{"formula": "clean Co(0001)", "case": "ordered monolayer of the carboxylic acid C7H6O2 (R-COOH → RCOO* + ½ H2, R = phenyl), packing density 3.17 molecules/nm², 1 per supercell", "xc": "rev-vdW-DF2", "remark": "not checked against measurements; uncertain by about 0.2 μB", "adsorption-induced change in the spin magnetic moment of the ferromagnetic slab [μB per molecule]": -0.1}